{"formula": "h-BN", "sg": "P63/mmc", "case": "Mg on B's site next to O on N's site, at the measured lattice, charge +1, spin 1/2, about Cs symmetry, nucleus: Mg with 1 O at 1.95 Å and 3 N at 1.95 to 2.12 Å, part of the defect, 1.95 Å from the atom with the most spin", "xc": "HSE", "remark": "the isotropic part lacks core polarization", "principal ²⁵Mg hyperfine value (smallest in size) [MHz]": 9.13, "principal ²⁵Mg hyperfine value (middle in size) [MHz]": 10.9, "principal ²⁵Mg hyperfine value (largest in size) [MHz]": 11.3}
{"formula": "diamond (carbon)", "case": "Si(C)–Mg(C) pair, charge +1, spin 1/2, about Cs symmetry, nucleus: Mg with 9 C at 1.82 to 2.12 Å and 1 Si at 2.23 Å, part of the defect, 1.85 Å from the atom with the most spin", "xc": "HSE", "remark": "probably depends on the cell's size; the isotropic part lacks core polarization", "principal ²⁵Mg hyperfine value (smallest in size) [MHz]": 3.04, "principal ²⁵Mg hyperfine value (middle in size) [MHz]": -3.05, "principal ²⁵Mg hyperfine value (largest in size) [MHz]": 3.10}
{"formula": "monoclinic IGZO", "sg": "P2/m", "case": "Mg(Zn)–Li(Zn) pair, Ga and Zn ordered in rows, charge 0, spin 1/2, about C1 symmetry, nucleus: Mg with 5 O at 1.97 to 2.17 Å, part of the defect, 4.1 Å from the atom with the most spin", "xc": "HSE", "remark": "the isotropic part lacks core polarization", "principal ²⁵Mg hyperfine value (smallest in size) [MHz]": 0.01, "principal ²⁵Mg hyperfine value (middle in size) [MHz]": 0.20, "principal ²⁵Mg hyperfine value (largest in size) [MHz]": 0.23}